formula  space group  system  theory  remark  result
monoclinic HfO2  P21/c  Nb on Hf's site next to interstitial N, charge +2, atom: O with 1 N at 1.44 Å, 2 Hf at 2.16 to 2.41 Å and 1 Nb at 2.19 Å, 1.4 Å from the defect  PBEsol ΔSCF on r2SCAN geometries  such values missed their lab check  O 1s BE shift referenced to the same crystallographic site in the pristine host 2.81 eV; ΔEB(O 1s) relative to the perfect-crystal O site average 2.58 eV
antiferrodistortive SrTiO3  -  Zn substitutional on Ti, charge -1, spin 1/2, about C1 symmetry, nucleus: O with 2 Ti at 1.98 to 2.10 Å and 3 Sr at 2.70 to 2.80 Å, 2.34 Å from the atom with the most spin  HSE06  this charge is never the stable one; some of the distortion may be the host's own  ¹⁷O hyperfine coupling (Axx + Ayy + Azz)/3 -48.7 MHz; uniaxial hyperfine constant b of the oxygen-17 nucleus (A∥ = a + 2b) -65.6 MHz; nuclear quadrupole coupling constant of ¹⁷O -6.84 MHz; η 0.34; net spin within the atom's Voronoi cell 0.414 electrons; s-projected spin magnetization within the atom's PAW sphere 0.009 electrons
gaseous FeBr(CO)4  -  name: bromotetracarbonyliron  binary-encounter-Bethe (BEB) theory on Hartree-Fock orbitals with an ωB97M-V threshold  not checked against measurements  electron-impact TICS at 10 eV 0.206 Å²; electron-impact TICS at 12 eV 0.919 Å²; electron-impact TICS at 15 eV 2.34 Å²
bare GaAs (110) substrate  -  F atom (bonded to Ga of the surface) of reacted F2 (split into F (on As) and F (on Ga)), adsorbate coverage of 0.74 per nm²  r2SCAN ΔSCF on r2SCAN+rVV10 geometries  not checked against measurements; other products may be lower  F 1s core-electron binding energy shift (ΔCEBE) relative to F bound to F in an isolated F2 molecule -8.60 eV; F 1s BE shift due to initial-state effects (reference: F attached to one F in an isolated F2 molecule) -5.00 eV; core-hole relaxation part of ΔEB(F 1s) w.r.t. F bound to a neighbouring F in gas-phase F2 -3.60 eV
a-GaZnO (Ga:Zn = 1:5)  -  O atom (bonded to 1 Ga and 3 Zn at 1.85 to 2.33 Å), defect-free, melt-quenched sample 7  r2SCAN with semicore states  such values missed their lab check; a learned potential made the glass  ¹⁷O quadrupolar coupling constant C_Q -3.40 MHz
α-cristobalite SiO2(101) terminated by 4.9 non-geminal single silanol groups per nm²  -  reaction O-V(NEtMe)3* → O-V(NEtMe)(NMeCHMe)* + HNEtMe (hydrogen transfer between ligands; following O-H* + V(NEtMe)4 → O-V(NEtMe)3* + HNEtMe; the grafted V is bonded to one O of the surface), surface cell area 1.63 nm²  HSE06-D3(BJ)//r2SCAN+rVV10  not checked against measurements  reaction barrier 1.73 eV; Ea,rev (from adsorbed products) 0.97 eV; overall kinetic barrier for reaction and desorption (largest cumulative climb between any state and a later one) 1.73 eV
initially bare Ge(100), with buckled dimers (p(2×2)), then modified (added HCl: 0.8 per nm²)  -  recoil ejection of Cl from the surface, kick along the outward normal to the Cl atom, which has 1 Cl-Ge bond to the surface and is outermost, 1.28 nm² cell at 0 K  r2SCAN molecular dynamics  this method missed its lab check on differences between elements' cohesive energies; from the kinematics of one elastic head-on hit from behind, so not a sputtering threshold  min. He ion impact energy for threshold recoil 10.8 eV; min. Ne ion impact energy for threshold recoil 4.25 eV; min. Ar ion impact energy for threshold recoil 3.94 eV; min. Kr ion impact energy for threshold recoil 4.70 eV; min. Xe ion impact energy for threshold recoil 5.86 eV; minimum electron kinetic energy needed to reach the recoil threshold 59.9 keV
amorphous In-Ga oxide (In:Ga = 1:2)  -  O atom (bonded to 1 In and 2 Ga; 2.98 Å from the defect) at an O vacancy holding two H (charge 0; as two H on metals; the missing O was bonded to 2 In and 1 Ga; nearest metals Ga at 1.9 Å, Ga at 2.7 Å, In at 2.9 Å, Ga at 3.2 Å and In at 3.3 Å)  HSE06 on r2SCAN geometries  such values missed their lab check; a learned potential made the glass  ¹⁷O quadrupolar coupling constant C_Q 4.25 MHz
α-Ga2O3  R-3c  vanadium (V, which isn't a vacancy) on Ga's site  r2SCAN with HSE06 band edges  this method missed its lab check  most positive stable charge state 2 e; lowest charge state that is stable 0.00 e
gaseous Ga2(C7H17N2O)2(Me)4 (C7H17N2O has SMILES CN(C)CC([O-])CN(C)C)  -  from the crystal with space group P-1, 1 formula unit per primitive cell, hypothetical packing copied from the In analogue, an ordered model of a disordered crystal  rev-vdW-DF2  -  lowest harmonic wavenumber 10 1/cm
H diffusion along the coincidence interface of Ir(111) with N-terminated TiN(111)  -  matched at 16:13 surface cells, rotated by 13.9°, TiN strained by 0.8% and 0.8%  PBEsol  the same calculation in r2SCAN missed its lab check; an idealized interface  interstitial H migration energy along [-101] 0.97 eV; interstitial H migration energy along [1-21] 0.97 eV
Zn on Hf's site near the interface of amorphous HfO2 on amorphous In3GaZn2O8  -  1.7 Å into the amorphous HfO2 from interface 2, at a site bonded to 6 O  TASK  one site in one model; shallow levels aren't counted  stable charge state at the VBM of amorphous In3GaZn2O8 2 e; stable charge state with the Fermi level at the conduction band minimum of a-In3GaZn2O8 -2 e
Ga migration along the N-terminated Cu(111)/TiN(111) coincidence interface  -  surface cell ratio 4:3, misorientation 30°, ε1 = -2.4% and ε2 = -2.4% in TiN  PBEsol  the same calculation in r2SCAN missed its lab check; an idealized interface  segregation energy relative to the most stable site in bulk Cu (negative = favourable) 0.00 eV
interstitial F in amorphous In-Ga-Zn oxide (In:Ga:Zn = 1:4:1)  -  at a site where it rests at charge -1 as a fluoride ion, with F bonded to Ga at 1.83 Å, Zn at 2.46 Å, Fermi level at the conduction band minimum, against ½F2  HSE06  a learned potential made the glass; not checked against measurements; one site in one model  formation energy in charge state -1 -3.94 eV
reaction Mo((CH3)3CN)2(N(CH3)2)2* → Mo(CH3C(CH2)(CH3)N)((CH3)3CN)(N(CH3)2)2* + H* on Si-terminated tetragonal MoSi2(112) precovered with 4.8 CH3 per nm²  -  1.65 nm² surface supercell  RPBE//rev-vdW-DF2  the surface itself rearranges; the layer rearranges into a higher form than its reference, and a lower one may exist; it binds differently on the clean surface  ΔEa,app (covered − clean), with gas-phase reference states 5.21 eV
cubic Y2O3  -  defect pair of a Ge substitutional on Y and a Ge substitutional on Y, charge +2, on the Y site with 6 O at 2.25 to 2.33 Å, atom: O with 1 Ge at 1.79 Å and 2 Y at 2.40 to 2.42 Å, 1.8 Å from the defect  r2SCAN  -  net Bader charge on O in the ground state -1.36 e; change in O Bader charge relative to the perfect crystal 0.11 e
OH-bearing amorphous Al2O3 in reconstructed form, with OH exchanged for Br at 0.9 per nm²  -  recoil ejection of Br from the surface, outward normal impulse on the bromine atom, bound to 1 surface aluminum atom and recessed 0.55 Å from the highest atom, recoil energy 6.992 eV, one trajectory in a 1.11 nm² cell at 0 K  r2SCAN molecular dynamics  the fragment may still share charge with the slab where its flight was stopped; a learned potential made the glass  force pulling the Br atom back toward the surface at 113.8 fs 0.60 eV/Å; force pulling the Br atom back toward the surface at 134.8 fs 0.44 eV/Å
SiO2 film on the Si(110) substrate  -  Si atom (bonded to 2 H at 1.48 to 1.50 Å and 2 Si at 2.33 to 2.34 Å; bonded to the added H; 0.1 Å into the Si from the interface) at interstitial H (charge -1; 1.3 Å into the amorphous SiO2 from the interface) in a stack  HSE06  one small model of the interface  net charge on Si from ground-state IAO population analysis 0.14 e
TiN  Fm-3m  O atom adsorption on the (100) surface, step-site O bonded to 1 edge N, non-reconstructed (501) slab, steps ∥ [010], 10.5 Å terraces, 8.4 Å of step per adsorbate  PBEsol  -  height h above the ideal (unrelaxed) step edge 1.17 Å; Δx from the unrelaxed step edge (+x towards the lower terrace) 0.52 Å; nearest O–N separation 1.37 Å
InGaZnO4  P2/m  defect pair of an Al substitutional on Ga and a Zn vacancy, ordered cations, spin moment of 1 μB in the +1 charge state and 0 μB in the 0 charge state  DD-r2SCAN  one charge is never the lowest (negative U)  mass-weighted displacement ΔQ between charge states +1 and 0 3.33 amu^½ Å; largest atom displacement on changing charge state, +1/0 0.29 Å
aqueous oxidation of the Si-H bond of SiF3-H by H2O2 with F⁻  -  nonconcerted oxidation, 3 additional explicit H₂O, 1 M preformed etchant complex  PBE0-D3(BJ)/SMD//B3LYP-D4  this method missed its lab check  complexation free energy at 25 °C (reactant complex minus separated reactants) 21.4 kJ/mol; relative free energy ΔG of the adduct IM1 at 25 °C (separated reactants taken as zero) 2.4 kJ/mol; ΔG_TS2 (Si-O bond forming + H transfer, T = 25 °C, relative to the free reactants) 28.4 kJ/mol; G(INT2, adduct) − G(separated reactants) at 25 °C 6.7 kJ/mol; ΔG(TS3, Si–O cleavage) vs. separated reactants at 25 °C 12.3 kJ/mol; Gibbs free energy change for forming the third intermediate (adduct) from the isolated reactants at 25 °C -3.8 kJ/mol
transition state of the gas-phase reaction MoO2(acac)2 + cyclo[NHSiH2NHSiH2] → MoO2(NHSiH2NHSiH2OC(CH3)(CHC(O)(CH3)))(acac)  -  singlet path; second reactant: a molecular model of a silazane ring of two Si; surface modeled: silicon nitride; acac: acetylacetonate  ωB97X-V  another of the model's groups binds in the highest saddle, which may lie too low  Mo···O separation in the bond undergoing cleavage 2.06 Å; bond order (Mayer) of the Mo–O bond undergoing cleavage 0.69; Si···N separation in the bond undergoing cleavage 1.97 Å; bond order (Mayer) of the Si–N bond undergoing cleavage 0.69; r(Mo–N) for the bond being formed 2.07 Å; Mayer bond order of the developing molybdenum–nitrogen bond 0.76
β-Si3N4  -  defect pair of an O interstitial and an O interstitial, spin magnetic moments of 0 and 1 μB in charge states -2 and -3, respectively, metastable in charge state -2  HSE06  a lower electronic state was found; one charge is never the lowest (negative U); the pair isn't bound at some charges; such energies were too low in their lab check  optical ionization energy (vertical) for electron detrapping from charge -3 4.81 eV; vertical luminescence energy for valence-band hole capture, initial defect charge -3 0.96 eV
InP(100)(2×2) whose outermost P dimers each bear a single H  -  etch step *PH + HCl(g) → Cl (on 2 In) + *PH-H (HCl splitting its H-Cl bond), surface unit cell of 1.39 nm²  ωB97M-V//r2SCAN+rVV10  not checked against measurements  activation energy from the adsorbed state 0.83 eV; apparent activation barrier relative to the separated reactants 0.47 eV; activation barrier in the reverse direction 1.55 eV
In-Ga-Zn oxide (amorphous, 2:3:1 metal atomic ratio)  -  O atom (bonded to 3 Ga and 1 Zn at 1.94 to 2.11 Å), defect-free, melt-quenched sample 5  r2SCAN with semicore states  such values missed their lab check; a learned potential made the glass  ¹⁷O quadrupolar coupling constant C_Q 1.64 MHz
wurtzite BeO  -  F substitutional on O, total spin moment of 0 μB in the -1 charge state and 1 μB in the -2 charge state  r2SCAN  one charge is never the lowest (negative U); one charge would lose its carrier to a band  mass-weighted displacement ΔQ between charge states -1 and -2 1.89 amu^½ Å; largest atom displacement on changing charge state, -1/-2 0.38 Å
GeSe (amorphous)  -  reaction Ge-Ge + HF → Ge-F + H-Ge of one molecule with one Ge-Ge bond, representative site, bond length 2.5 Å, first shell of attacked Ge: 2 Se + 2 Ge, first shell of leaving Ge: 2 Se + 2 Ge at 92°, 99°, 144° to the bond  transition-state theory on r2SCAN+rVV10  not checked against measurements; a learned potential made the glass; no tunnelling or back reaction  log10(A/s⁻¹) at 900 °C (ZPE term included in A) 12.5
θ-TaN(0001) with 1 ML NH on the bulk-continuation N sites  -  reaction N-H* + Hf(NMe2)4 → N-Hf(NMe2)3* + HNMe2 (first ligand exchange), surface cell area 0.89 nm²  r2SCAN+rVV10  crowded by its periodic images; its electronic state is in doubt  ZPE(TS) − ZPE(adsorbed state) -0.13 eV; ΔZPE of the transition state relative to the separated reactants -0.12 eV
a-InZnO (In:Zn = 1:2)  -  O atom (bonded to 1 In and 3 Zn; to 1 In and 4 Zn without the defect; 3.54 Å from the defect) at an O vacancy holding one H (charge +1; as H on metal; the missing O was bonded to 4 Zn; nearest metals Zn at 1.9 Å, Zn at 1.9 Å, Zn at 2.4 Å, Zn at 3.1 Å and Zn at 3.2 Å)  HSE06 on r2SCAN geometries  such values missed their lab check; a learned potential made the glass  ¹⁷O quadrupolar coupling constant C_Q -2.31 MHz
In-Ga-Zn oxide (amorphous, 5:1:3 metal atomic ratio)  -  H atom (neighbours Zn at 1.68 Å (which has 4 O), In at 1.89 Å (5 O); nearest O at 2.40 and 2.60 Å) at interstitial H (charge -1; as H on metal; nearest metals Zn at 1.7 Å, In at 1.9 Å, Zn at 2.6 Å, In at 3.2 Å and In at 3.3 Å)  r2SCAN  such values missed their lab check, which had only other elements; a learned potential made the glass; usually not the lowest form at this charge; includes a lasting rearrangement of the glass  ²H NMR quadrupolar coupling parameter C_Q 0.063 MHz; quadrupole asymmetry parameter η 0.28
Nb  Im-3m  interstitial Cl at the 1/2⟨111⟩ screw dislocation, Burgers vector 1/2⟨111⟩, line along ⟨111⟩, one defect per 8.5 Å of line  PBEsol  the same calculation in r2SCAN missed its lab check in other metals  defect–dislocation binding energy, positive for attraction 0.43 eV
bare Ir(111)  -  ordered monolayer of the sulfonic acid C6H6O3S (R-SO3H → RSO3* + ½ H2, R = phenyl), 4.49 molecules per nm², 2 per cell  optB88-vdW on rev-vdW-DF2 geometries  this kind of calculation missed its lab check; such changes were mostly too negative; noisy by about 0.05 eV  coating-induced work function change -3.31 eV